Relaxed structures from a DFT study of O on C's site at the single Shockley stacking fault (3,1) on (0001) in SiC (P63mc); 4H polytype

They can include metastable forms, forms that only their symmetry keeps from distorting, and reference structures, such as a clean host or a free molecule. Many lattices were held, and may come from another functional. Learned potentials proposed many of the starting structures, and made any amorphous part.

A periodic cell with the fault and a point defect at one site (143 C, 1 O and 144 Si atoms), relaxed in r2SCAN:
288
Lattice="9.2277 -5.3276 0 0 10.6552 0 -1.538 -0.8879 30.2142" pbc="T T T"
Si 7.691 -2.678 0
Si 3.076 -0.014 0
Si 6.152 -0.014 0.001
Si 1.539 2.649 0
Si 4.614 2.649 0
Si 7.69 2.649 -0.001
Si 0.001 5.312 0.001
Si 3.077 5.312 0.001
Si 6.153 5.313 0.001
Si 1.539 7.976 0
Si 4.615 7.976 0
Si 0.001 10.641 0
C 4.615 -2.67 1.893
C 7.691 -2.669 1.893
C 0.001 -0.006 1.893
C 3.076 -0.006 1.893
C 6.152 -0.006 1.893
C 1.539 2.658 1.893
C 4.614 2.658 1.893
C 7.69 2.658 1.893
C 0.001 5.321 1.894
C 3.077 5.321 1.894
C 6.153 5.322 1.893
C 1.539 7.985 1.893
Si 7.691 -4.444 2.517
Si 3.077 -1.78 2.517
Si 6.152 -1.78 2.517
Si 1.539 0.884 2.517
Si 4.614 0.884 2.517
Si 7.69 0.883 2.517
Si 0.001 3.547 2.518
Si 3.076 3.547 2.518
Si 6.152 3.547 2.517
Si 1.539 6.211 2.518
Si 4.615 6.211 2.517
Si 0 8.875 2.517
C 7.69 -4.435 4.404
C 3.077 -1.772 4.404
C 6.152 -1.772 4.404
C 1.539 0.892 4.404
C 4.614 0.892 4.404
C 7.69 0.892 4.404
C 0.001 3.556 4.405
C 3.077 3.556 4.405
C 6.152 3.556 4.404
C 1.539 6.22 4.405
C 4.615 6.22 4.404
C 0.001 8.883 4.404
Si 6.152 -3.546 5.035
Si 1.539 -0.882 5.035
Si 4.614 -0.882 5.035
Si 7.69 -0.882 5.035
Si 0.001 1.781 5.036
Si 3.076 1.782 5.036
Si 6.152 1.782 5.035
Si 1.539 4.445 5.036
Si 4.615 4.446 5.036
Si 7.69 4.445 5.035
Si 0 7.109 5.035
Si 3.077 7.109 5.035
C 6.152 -3.538 6.929
C 1.538 -0.874 6.928
C 4.614 -0.873 6.929
C 7.69 -0.874 6.929
C 0 1.79 6.929
C 3.076 1.79 6.929
C 6.151 1.79 6.928
C 1.539 4.454 6.929
C 4.614 4.454 6.929
C 7.69 4.454 6.928
C 0 7.118 6.928
C 3.077 7.118 6.928
Si 7.69 -4.425 7.552
Si 3.076 -1.76 7.553
Si 6.152 -1.76 7.553
Si 1.538 0.903 7.552
Si 4.614 0.904 7.553
Si 7.689 0.904 7.551
Si 0 3.567 7.552
Si 3.077 3.567 7.553
Si 6.152 3.567 7.553
Si 1.539 6.232 7.551
Si 4.614 6.232 7.553
Si 0 8.895 7.552
C 7.69 -4.417 9.439
C 3.076 -1.752 9.44
C 6.151 -1.752 9.44
C 1.538 0.911 9.439
C 4.614 0.912 9.441
C 7.689 0.914 9.437
C 0 3.576 9.438
C 3.078 3.575 9.44
C 6.152 3.576 9.44
C 1.54 6.241 9.437
C 4.614 6.24 9.441
C 0 8.903 9.439
Si 4.612 -2.638 10.074
Si 7.689 -2.639 10.069
Si 0 0.025 10.071
Si 3.077 0.025 10.071
Si 6.153 0.025 10.07
Si 1.54 2.689 10.069
Si 4.616 2.689 10.074
Si 7.69 2.691 10.072
Si 0 5.357 10.064
Si 3.076 5.353 10.07
Si 6.151 5.352 10.071
Si 1.538 8.019 10.072
C 4.609 -2.63 11.97
C 7.689 -2.631 11.961
C 0 0.033 11.964
C 3.078 0.033 11.965
C 6.154 0.032 11.964
C 1.54 2.697 11.961
C 4.619 2.697 11.97
C 7.691 2.701 11.966
C 0 5.37 11.951
C 3.075 5.36 11.964
C 6.15 5.361 11.965
C 1.537 8.028 11.966
Si 7.688 -4.407 12.586
Si 3.071 -1.738 12.598
Si 6.151 -1.743 12.589
Si 1.54 0.921 12.586
Si 4.617 0.92 12.59
Si 7.691 0.926 12.584
Si 0 3.597 12.568
Si 3.078 3.584 12.589
Si 6.157 3.589 12.598
Si 4.611 6.248 12.589
Si 1.537 6.253 12.584
Si 0 8.916 12.596
C 0 3.617 14.439
C 7.691 -4.398 14.472
C 3.065 -1.73 14.493
C 6.149 -1.739 14.478
C 1.538 0.929 14.472
C 4.619 0.924 14.477
C 7.691 0.934 14.471
C 3.08 3.588 14.478
C 6.163 3.598 14.493
C 1.538 6.262 14.471
C 4.61 6.252 14.477
C 0 8.922 14.489
Si 6.15 -3.519 15.099
Si 4.61 -0.851 15.108
Si 1.521 -0.836 15.133
Si 7.689 -0.841 15.086
Si 0 1.847 15.053
Si 3.079 1.809 15.099
Si 6.155 1.818 15.104
Si 1.539 4.487 15.086
Si 4.618 4.477 15.108
Si 7.708 4.492 15.133
Si 0 7.145 15.107
Si 3.073 7.145 15.104
C 0 1.914 16.892
C 6.149 -3.526 16.988
C 4.605 -0.855 17
C 1.502 -0.823 17.045
C 7.68 -0.83 16.972
C 3.079 1.802 16.987
C 6.155 1.818 16.991
C 1.548 4.498 16.972
C 4.623 4.472 17
C 7.726 4.505 17.045
C 0 7.141 17
C 3.073 7.146 16.991
Si 4.614 -2.64 17.621
Si 7.676 -2.6 17.578
Si 3.057 0.022 17.635
Si 6.143 0.035 17.617
Si 1.552 2.728 17.578
Si 4.614 2.688 17.621
Si 7.695 2.7 17.638
Si 6.171 5.35 17.635
Si 0 5.358 17.614
Si 3.085 5.363 17.617
Si 1.533 8.027 17.638
Si 0 0.229 17.668
C 4.618 -2.693 19.517
C 7.659 -2.635 19.469
C 3.009 -0.034 19.534
C 6.12 -0.028 19.511
C 4.61 2.635 19.517
C 7.655 2.568 19.527
C 1.569 2.693 19.469
C 0 5.303 19.507
C 3.108 5.3 19.511
C 6.219 5.294 19.534
C 1.573 7.895 19.527
O 0 -0.683 19.904
Si 0 1.774 19.914
Si 6.171 -3.571 20.14
Si 4.596 -0.922 20.15
Si 7.68 -0.897 20.134
Si 6.123 1.718 20.15
Si 3.057 1.757 20.14
Si 1.549 4.43 20.134
Si 4.632 4.406 20.15
Si 3.105 7.045 20.15
Si 1.586 -1.063 20.243
Si 7.643 4.265 20.243
Si 0 7.054 20.154
C 0 1.697 21.916
C 6.153 -3.59 22.032
C 4.615 -0.928 22.042
C 7.693 -0.926 22.027
C 3.075 1.737 22.032
C 6.144 1.728 22.045
C 1.536 4.402 22.027
C 4.613 4.4 22.042
C 0 7.067 22.049
C 3.084 7.055 22.045
C 1.57 -0.951 22.09
C 7.658 4.377 22.09
Si 7.707 -2.717 22.617
Si 0 -0.047 22.639
Si 1.522 2.611 22.617
Si 4.618 -2.704 22.665
Si 3.09 -0.035 22.68
Si 6.154 -0.045 22.664
Si 4.61 2.623 22.665
Si 7.68 2.606 22.69
Si 0 5.287 22.66
Si 3.074 5.282 22.665
Si 6.139 5.293 22.681
Si 1.548 7.933 22.69
C 7.7 -2.705 24.521
C 0.001 -0.034 24.535
C 1.529 2.623 24.521
C 0 5.291 24.548
C 4.616 -2.699 24.551
C 3.083 -0.031 24.56
C 6.155 -0.038 24.551
C 4.613 2.628 24.55
C 7.688 2.622 24.566
C 3.074 5.29 24.551
C 6.146 5.297 24.56
C 1.541 7.949 24.566
Si 7.692 -4.472 25.173
Si 3.08 -1.809 25.185
Si 6.159 -1.815 25.17
Si 7.691 0.848 25.188
Si 1.536 0.856 25.173
Si 4.619 0.855 25.186
Si 0 3.513 25.168
Si 3.069 3.513 25.17
Si 6.149 3.519 25.186
Si 1.537 6.176 25.188
Si 4.61 6.182 25.186
Si 0 8.846 25.18
C 7.691 -4.465 27.068
C 3.078 -1.801 27.076
C 6.156 -1.805 27.067
C 1.538 0.863 27.068
C 4.618 0.862 27.077
C 7.691 0.86 27.078
C 0.001 3.524 27.066
C 3.073 3.523 27.067
C 6.151 3.526 27.076
C 1.538 6.187 27.078
C 4.612 6.189 27.077
C 0.001 8.856 27.073
Si 4.616 -2.689 27.697
Si 7.692 -2.689 27.694
Si 0.001 -0.023 27.695
Si 3.077 -0.023 27.696
Si 6.154 -0.028 27.698
Si 1.537 2.638 27.694
Si 4.613 2.639 27.697
Si 7.69 2.639 27.697
Si 0.001 5.299 27.698
Si 3.075 5.3 27.698
Si 6.153 5.304 27.696
Si 1.539 7.967 27.697
C 4.615 -2.68 29.584
C 7.691 -2.68 29.582
C 0.001 -0.016 29.582
C 3.076 -0.015 29.583
C 6.153 -0.018 29.584
C 1.538 2.648 29.582
C 4.614 2.648 29.584
C 7.691 2.648 29.584
C 0.001 5.31 29.585
C 3.077 5.31 29.584
C 6.153 5.312 29.583
C 1.539 7.975 29.584

A periodic cell with the fault and a point defect at one site (143 C, 1 O and 144 Si atoms), relaxed in r2SCAN:
288
Lattice="9.2277 -5.3276 0 0 10.6552 0 -1.538 -0.8879 30.2142" pbc="T T T"
C 4.614 -2.665 1.885
C 7.69 -2.664 1.885
C 0 -0.001 1.885
C 3.076 -0.001 1.885
C 6.152 -0.001 1.881
C 1.538 2.664 1.885
C 4.613 2.663 1.885
C 7.689 2.663 1.885
C 0 5.328 1.885
C 3.076 5.327 1.881
C 6.151 5.327 1.885
C 1.538 7.991 1.885
Si 7.689 -4.44 2.508
Si 3.077 -1.777 2.508
Si 6.152 -1.775 2.507
Si 1.538 0.888 2.508
Si 4.615 0.886 2.507
Si 7.688 0.887 2.507
Si 0 3.553 2.508
Si 3.075 3.553 2.507
Si 6.15 3.55 2.508
Si 1.539 6.214 2.507
Si 4.612 6.214 2.507
Si 0 8.878 2.508
C 7.687 -4.439 4.391
C 3.078 -1.778 4.393
C 6.151 -1.773 4.391
C 1.54 0.889 4.391
C 4.617 0.886 4.391
C 7.687 0.886 4.391
C 6.149 3.55 4.393
C 0 3.554 4.393
C 3.076 3.555 4.391
C 1.54 6.213 4.391
C 4.611 6.214 4.391
C 0 8.876 4.391
Si 6.144 -3.548 5.017
Si 1.54 -0.89 5.019
Si 4.614 -0.888 5.026
Si 7.689 -0.889 5.026
Si 0 1.778 5.019
Si 3.083 1.779 5.017
Si 6.152 1.775 5.026
Si 1.538 4.439 5.026
Si 4.613 4.44 5.026
Si 7.687 4.438 5.019
Si 0 7.095 5.017
Si 3.075 7.103 5.026
C 6.139 -3.545 6.899
C 1.542 -0.891 6.905
C 4.613 -0.887 6.923
C 7.688 -0.89 6.923
C 0 1.78 6.905
C 3.088 1.783 6.898
C 6.154 1.775 6.923
C 1.539 4.438 6.923
C 4.614 4.441 6.923
C 7.685 4.437 6.906
C 0 7.089 6.899
C 3.073 7.103 6.923
Si 7.685 -4.437 7.515
Si 3.072 -1.775 7.542
Si 6.15 -1.779 7.541
Si 1.543 0.891 7.514
Si 4.612 0.89 7.541
Si 7.693 0.887 7.541
Si 0 3.547 7.542
Si 3.077 3.549 7.541
Si 6.155 3.553 7.542
Si 1.535 6.215 7.541
Si 4.615 6.218 7.541
Si 0 8.873 7.515
C 7.658 -4.422 9.372
C 3.07 -1.773 9.439
C 6.151 -1.776 9.439
C 1.571 0.907 9.37
C 4.614 0.889 9.439
C 7.69 0.887 9.439
C 0 3.545 9.439
C 3.077 3.551 9.439
C 6.157 3.554 9.439
C 1.537 6.215 9.439
C 4.614 6.216 9.439
C 0 8.843 9.372
Si 0.002 0.001 9.883
Si 4.611 -2.663 10.062
Si 7.687 -2.682 10.053
Si 3.061 0.01 10.052
Si 6.152 0 10.06
Si 1.54 2.646 10.052
Si 4.616 2.665 10.062
Si 7.706 2.671 10.052
Si 0 5.325 10.062
Si 3.076 5.327 10.06
Si 6.166 5.338 10.052
Si 1.521 7.998 10.053
C 4.613 -2.664 11.965
C 7.71 -2.694 11.966
C 3.039 -0.004 11.966
C 6.151 0 11.964
C 1.516 2.633 11.966
C 4.613 2.663 11.965
C 7.705 2.696 11.966
C 0 5.327 11.965
C 3.075 5.327 11.964
C 6.187 5.324 11.966
C 1.522 8.024 11.966
O -0.003 -0.002 12.549
Si 3.078 -1.778 12.595
Si 6.155 -1.783 12.591
Si 4.605 0.888 12.591
Si 7.694 0.894 12.591
Si 3.071 3.544 12.591
Si 6.149 3.55 12.595
Si 0 3.554 12.595
Si 1.533 6.222 12.591
Si 4.621 6.216 12.591
Si 7.66 -4.424 12.662
Si 1.565 0.903 12.66
Si -0.001 8.845 12.663
C 7.673 -4.43 14.525
C 3.074 -1.775 14.485
C 6.151 -1.777 14.482
C 1.553 0.897 14.523
C 4.613 0.889 14.482
C 7.69 0.888 14.482
C 0 3.55 14.485
C 3.076 3.551 14.482
C 6.152 3.552 14.485
C 1.537 6.215 14.482
C 4.614 6.216 14.482
C 0 8.86 14.525
Si 6.139 -3.544 15.13
Si 1.541 -0.89 15.134
Si 4.614 -0.887 15.11
Si 7.688 -0.889 15.11
Si -0.001 1.78 15.134
Si 3.087 1.783 15.129
Si 6.152 1.775 15.11
Si 1.539 4.439 15.11
Si 4.613 4.441 15.11
Si 7.686 4.438 15.134
Si 0 7.088 15.13
Si 3.074 7.102 15.11
C 6.145 -3.548 17.011
C 1.54 -0.889 17.012
C 4.613 -0.887 16.998
C 7.689 -0.889 16.998
C -0.001 1.778 17.012
C 3.082 1.779 17.01
C 6.152 1.776 16.998
C 1.538 4.439 16.998
C 4.614 4.44 16.998
C 7.687 4.438 17.012
C -0.001 7.096 17.011
C 3.074 7.103 16.998
Si 4.609 -2.661 17.635
Si 7.686 -2.662 17.636
Si -0.001 0 17.636
Si 3.078 0.001 17.636
Si 6.151 0 17.629
Si 1.54 2.666 17.636
Si 4.617 2.666 17.635
Si 7.689 2.66 17.636
Si -0.001 5.322 17.635
Si 3.075 5.328 17.629
Si 6.148 5.329 17.636
Si 1.538 7.988 17.636
C 4.611 -2.662 19.525
C 7.688 -2.663 19.525
C -0.001 0 19.525
C 3.077 0.001 19.525
C 6.151 0 19.521
C 1.539 2.664 19.525
C 4.616 2.665 19.524
C 7.69 2.663 19.525
C -0.001 5.325 19.525
C 3.075 5.328 19.521
C 6.15 5.328 19.525
C 1.537 7.99 19.524
Si 6.15 -3.551 20.153
Si 1.538 -0.888 20.153
Si 4.614 -0.887 20.153
Si 7.689 -0.888 20.153
Si 0 1.777 20.153
Si 3.077 1.777 20.153
Si 6.152 1.776 20.153
Si 1.538 4.44 20.153
Si 4.613 4.44 20.153
Si 7.689 4.439 20.153
Si 0 7.102 20.153
Si 3.075 7.103 20.153
C 6.151 -3.552 22.043
C 1.538 -0.888 22.042
C 4.614 -0.888 22.043
C 7.689 -0.888 22.043
C 0 1.776 22.042
C 3.076 1.776 22.043
C 6.151 1.775 22.043
C 1.538 4.44 22.043
C 4.613 4.44 22.043
C 7.689 4.44 22.043
C 0 7.103 22.043
C 3.076 7.103 22.043
Si 4.613 -2.664 22.667
Si 7.689 -2.664 22.667
Si 0 0 22.666
Si 3.076 0 22.667
Si 6.151 0 22.667
Si 1.538 2.664 22.667
Si 4.614 2.664 22.667
Si 7.689 2.664 22.667
Si 0 5.328 22.667
Si 3.075 5.328 22.667
Si 6.151 5.328 22.667
Si 1.538 7.991 22.667
C 4.613 -2.664 24.551
C 7.689 -2.664 24.55
C 0 0 24.55
C 3.076 0 24.55
C 6.151 0 24.551
C 1.538 2.664 24.55
C 4.614 2.664 24.551
C 7.689 2.664 24.55
C 0 5.327 24.551
C 3.076 5.328 24.551
C 6.152 5.328 24.55
C 1.538 7.991 24.55
Si 7.689 -4.44 25.181
Si 3.075 -1.776 25.181
Si 6.151 -1.776 25.181
Si 1.537 0.888 25.181
Si 4.613 0.888 25.181
Si 7.689 0.888 25.181
Si 0 3.551 25.181
Si 3.075 3.552 25.181
Si 6.151 3.552 25.181
Si 1.538 6.215 25.181
Si 4.614 6.215 25.181
Si 0 8.879 25.181
C 7.689 -4.44 27.071
C 3.075 -1.776 27.071
C 6.151 -1.776 27.071
C 1.537 0.887 27.071
C 4.613 0.888 27.071
C 7.689 0.888 27.071
C 0 3.551 27.071
C 3.075 3.551 27.071
C 6.151 3.551 27.071
C 1.538 6.215 27.071
C 4.614 6.215 27.071
C 0 8.879 27.071
Si 4.613 -2.664 27.694
Si 7.689 -2.664 27.694
Si 0 0 27.694
Si 3.075 0 27.694
Si 6.151 0 27.694
Si 1.537 2.663 27.694
Si 4.613 2.663 27.694
Si 7.689 2.663 27.695
Si -0.001 5.327 27.694
Si 3.076 5.327 27.694
Si 6.151 5.327 27.695
Si 1.538 7.991 27.694
C 4.614 -2.664 29.578
C 7.689 -2.664 29.578
C 0 0 29.578
C 3.075 0 29.577
C 6.152 0 29.577
C 1.538 2.663 29.577
C 4.613 2.663 29.578
C 7.689 2.663 29.578
C -0.001 5.327 29.578
C 3.076 5.327 29.577
C 6.151 5.327 29.578
C 1.538 7.991 29.578
Si 3.076 -3.552 30.208
Si 6.152 -3.552 30.209
Si -1.538 -0.888 30.209
Si 1.538 -0.889 30.209
Si 4.614 -0.888 30.207
Si 0 1.776 30.209
Si 3.075 1.775 30.209
Si 6.151 1.775 30.209
Si -1.538 4.44 30.208
Si 1.538 4.439 30.207
Si 4.613 4.439 30.209
Si 0 7.103 30.209

A periodic cell with the fault and a point defect at one site (143 C, 1 O and 144 Si atoms), relaxed in r2SCAN:
288
Lattice="9.2277 -5.3276 0 0 10.6552 0 -1.538 -0.8879 30.2142" pbc="T T T"
Si 7.685 -2.666 -0.001
Si 3.071 -0.002 0
Si 6.147 -0.002 -0.001
Si 9.223 -0.003 0
Si 1.534 2.661 0
Si 4.609 2.661 0
Si 7.685 2.661 -0.001
Si 3.071 5.324 -0.001
Si 6.147 5.325 -0.001
Si 9.223 5.325 0
Si 1.534 7.989 -0.001
Si 4.609 7.989 0
C 4.605 -2.669 1.894
C 7.682 -2.668 1.893
C -0.008 -0.005 1.894
C 3.068 -0.005 1.894
C 6.142 -0.004 1.894
C 1.53 2.659 1.894
C 4.605 2.659 1.894
C 7.682 2.659 1.894
C -0.009 5.323 1.894
C 3.068 5.321 1.894
C 6.144 5.323 1.894
C 1.53 7.986 1.893
Si 7.681 -4.444 2.516
Si 3.067 -1.781 2.516
Si 6.143 -1.78 2.515
Si 1.529 0.883 2.517
Si 4.604 0.883 2.518
Si 7.68 0.882 2.515
Si -0.009 3.547 2.516
Si 3.067 3.545 2.518
Si 6.142 3.546 2.516
Si 1.53 6.21 2.515
Si 4.604 6.209 2.515
Si -0.008 8.874 2.516
C 7.677 -4.446 4.404
C 3.064 -1.782 4.405
C 6.139 -1.782 4.403
C 1.526 0.881 4.406
C 4.599 0.882 4.408
C 7.676 0.88 4.403
C -0.011 3.544 4.405
C 3.064 3.542 4.408
C 6.139 3.544 4.403
C 1.527 6.207 4.402
C 4.6 6.207 4.403
C -0.011 8.871 4.404
Si 6.136 -3.558 5.028
Si 1.526 -0.894 5.035
Si 4.602 -0.894 5.035
Si 7.677 -0.896 5.034
Si -0.011 1.769 5.035
Si 3.06 1.766 5.043
Si 6.138 1.768 5.036
Si 1.527 4.432 5.035
Si 4.601 4.431 5.036
Si 7.676 4.431 5.029
Si -0.013 7.092 5.028
Si 3.063 7.097 5.034
C 6.129 -3.557 6.919
C 1.523 -0.898 6.931
C 4.6 -0.894 6.929
C 7.676 -0.899 6.927
C -0.016 1.767 6.931
C 3.053 1.763 6.946
C 6.135 1.767 6.93
C 1.526 4.431 6.929
C 4.598 4.43 6.93
C 7.674 4.43 6.922
C -0.016 7.086 6.919
C 3.06 7.097 6.927
Si 7.663 -4.443 7.529
Si 6.137 -1.783 7.55
Si 1.524 6.206 7.55
Si -0.016 8.858 7.529
Si 3.065 -1.782 7.553
Si 1.512 0.873 7.57
Si 4.598 0.879 7.561
Si 7.673 0.876 7.55
Si -0.011 3.545 7.553
Si 3.06 3.543 7.561
Si 6.136 3.543 7.552
Si 4.595 6.207 7.55
C 7.651 -4.439 9.413
C 3.066 -1.779 9.44
C 6.138 -1.786 9.438
C 4.594 0.879 9.447
C 7.673 0.873 9.436
C -0.008 3.544 9.44
C 3.059 3.539 9.447
C 6.138 3.544 9.441
C 1.523 6.208 9.438
C 4.592 6.208 9.436
C -0.019 8.845 9.412
C 1.488 0.859 9.495
Si -0.086 -0.05 9.97
Si 4.601 -2.672 10.074
Si 7.682 -2.666 10.055
Si 3.062 -0.009 10.1
Si 6.138 -0.011 10.077
Si 7.667 2.64 10.071
Si 1.523 2.656 10.1
Si 4.599 2.655 10.079
Si -0.013 5.321 10.074
Si 3.059 5.321 10.077
Si 6.121 5.319 10.071
Si 1.532 7.985 10.055
O -0.534 -0.311 11.642
C 7.713 -2.691 11.945
C 1.526 8.025 11.945
C 4.611 -2.662 11.965
C 3.114 0.006 11.979
C 6.164 -0.017 11.967
C 7.671 2.628 11.967
C 1.563 2.696 11.979
C 4.612 2.663 11.969
C 0 5.324 11.965
C 3.068 5.347 11.967
C 6.113 5.33 11.967
Si 7.651 -4.444 12.571
Si 3.078 -1.756 12.591
Si 6.157 -1.788 12.587
Si 4.625 0.889 12.601
Si 7.688 0.867 12.594
Si 0.018 3.544 12.591
Si 6.141 3.546 12.591
Si 3.083 3.562 12.601
Si 1.53 6.226 12.587
Si 4.596 6.225 12.594
Si -0.024 8.846 12.57
Si 1.614 0.934 12.708
C 7.724 -4.452 14.445
C 0.006 8.916 14.444
C 3.083 -1.764 14.477
C 6.17 -1.775 14.472
C 4.64 0.897 14.488
C 7.705 0.893 14.48
C 0.013 3.552 14.477
C 3.096 3.57 14.488
C 6.163 3.558 14.479
C 1.548 6.23 14.472
C 4.626 6.226 14.48
C 1.607 0.928 14.577
Si 6.173 -3.55 15.089
Si 1.554 -0.858 15.109
Si 4.629 -0.88 15.103
Si 7.707 -0.884 15.105
Si 0.034 1.775 15.109
Si 3.118 1.8 15.138
Si 6.17 1.782 15.11
Si 1.553 4.449 15.103
Si 7.699 4.445 15.104
Si 4.629 4.453 15.11
Si 0.012 7.121 15.089
Si 3.088 7.116 15.105
C 6.176 -3.544 16.982
C 1.555 -0.88 16.997
C 4.631 -0.88 16.991
C 7.706 -0.879 16.991
C 0.015 1.787 16.997
C 3.114 1.798 17.024
C 6.173 1.788 16.997
C 1.554 4.451 16.991
C 4.634 4.452 16.997
C 7.709 4.451 16.988
C 0.019 7.121 16.982
C 3.092 7.113 16.992
Si 4.632 -2.656 17.617
Si 7.709 -2.654 17.623
Si 0.019 0.011 17.621
Si 3.096 0.014 17.625
Si 6.169 0.01 17.622
Si 1.56 2.674 17.625
Si 4.641 2.68 17.641
Si 7.709 2.675 17.622
Si 0.016 5.34 17.617
Si 3.093 5.337 17.622
Si 6.171 5.339 17.622
Si 1.556 8.003 17.623
C 4.63 -2.657 19.513
C 7.704 -2.654 19.516
C 0.015 0.009 19.516
C 3.091 0.008 19.519
C 6.166 0.009 19.516
C 1.553 2.673 19.519
C 4.636 2.676 19.529
C 7.707 2.673 19.516
C 0.014 5.338 19.513
C 3.091 5.335 19.516
C 6.169 5.338 19.516
C 1.553 7.999 19.516
Si 6.167 -3.543 20.145
Si 1.552 -0.88 20.145
Si 4.628 -0.881 20.144
Si 7.704 -0.879 20.143
Si 0.014 1.784 20.145
Si 3.092 1.785 20.146
Si 6.169 1.785 20.149
Si 1.551 4.449 20.144
Si 7.705 4.449 20.145
Si 4.63 4.45 20.149
Si 0.015 7.112 20.145
Si 3.091 7.111 20.143
C 6.162 -3.546 22.038
C 1.548 -0.882 22.039
C 4.624 -0.883 22.038
C 7.7 -0.882 22.038
C 0.01 1.782 22.039
C 3.087 1.782 22.04
C 6.164 1.781 22.041
C 1.548 4.446 22.038
C 4.624 4.448 22.041
C 7.7 4.445 22.039
C 0.01 7.109 22.039
C 3.086 7.11 22.038
Si 4.624 -2.658 22.662
Si 7.699 -2.658 22.661
Si 0.009 0.005 22.662
Si 3.086 0.005 22.661
Si 6.162 0.005 22.662
Si 1.547 2.669 22.661
Si 4.624 2.67 22.662
Si 7.7 2.669 22.663
Si 0.01 5.333 22.662
Si 3.085 5.334 22.662
Si 6.162 5.334 22.663
Si 1.548 7.997 22.661
C 4.62 -2.661 24.55
C 7.695 -2.661 24.55
C 3.082 0.003 24.549
C 1.543 2.667 24.549
C 0.005 5.331 24.55
C 1.544 7.995 24.55
C 0.006 0.003 24.55
C 6.158 0.003 24.55
C 4.62 2.667 24.55
C 7.696 2.667 24.551
C 3.081 5.331 24.55
C 6.158 5.331 24.551
Si 7.695 -4.437 25.18
Si 3.081 -1.773 25.179
Si 6.157 -1.773 25.18
Si 1.543 0.891 25.179
Si 4.619 0.891 25.179
Si 7.695 0.891 25.18
Si 0.005 3.555 25.179
Si 3.081 3.555 25.179
Si 6.157 3.555 25.18
Si 1.543 6.218 25.18
Si 4.619 6.218 25.18
Si 0.005 8.882 25.18
C 7.691 -4.439 27.074
C 3.077 -1.775 27.074
C 6.153 -1.776 27.074
C 1.539 0.888 27.073
C 4.615 0.888 27.074
C 7.691 0.888 27.074
C 0.001 3.552 27.074
C 3.077 3.552 27.074
C 6.153 3.552 27.074
C 1.539 6.216 27.074
C 4.615 6.216 27.074
C 0.001 8.88 27.074
Si 4.614 -2.664 27.696
Si 7.69 -2.664 27.696
Si 0 0 27.696
Si 3.076 0 27.696
Si 6.152 0 27.696
Si 1.538 2.664 27.696
Si 4.614 2.664 27.696
Si 7.69 2.664 27.696
Si 0 5.328 27.696
Si 3.076 5.328 27.696
Si 6.152 5.328 27.696
Si 1.538 7.992 27.696
C 4.61 -2.666 29.584
C 7.686 -2.666 29.584
C -0.004 -0.002 29.584
C 3.072 -0.002 29.584
C 6.148 -0.002 29.584
C 1.534 2.661 29.584
C 4.61 2.661 29.584
C 7.686 2.662 29.584
C -0.004 5.325 29.584
C 3.072 5.325 29.584
C 6.148 5.325 29.584
C 1.534 7.989 29.584
